DFT results

crystal & system & theory & remark & interlayer separation Δz between cation planes 1 and 2 (plane 1 at the surface, two-face average) [Å] \\
\hline
a free-standing (101) film of 3 cation layers cut from monoclinic (P21/c) HfO2 & bare & r2SCAN+rVV10 & not checked against measurements; the film left that phase as it relaxed, and what it became depends on the search & 1.092 \\